Sc2C3N6 in R-3c, at 2.5 GPa by GGA-PBEsol (remark: doubtful) => direction-averaged hole mass mh (harmonic mean) 1.563 m_e